Computed values

Calculations on the (100) face of CdHg$_2$STe$_2$ [Imm2] (slab thickness = 8.9 Å) with r²SCAN yield a γ$_{surf}$ of 0.20 J/m².
With rev-vdW-DF2, we obtain for neutral antisite yttrium on the indium sublattice in BaIn$_2$Y [P4/mmm] (32-atom cell, chemical potentials of the pure elements) (remark: doubtful: it includes the strain energy of another functional's geometry) a ΔE$_f$ of 1.47 eV.
With MACE-MPA-0 (machine-learned potential), we obtain for LaYCu4O8 [I-4] a volume per atom of 11.8 Å³ per atom.
With HSE, we obtain for the (10$\bar{1}$0) face of Bi$_2$Sc$_6$Zn [P$\bar{6}$2m] (slab thickness = 13.5 Å) a work function of 3.34 eV.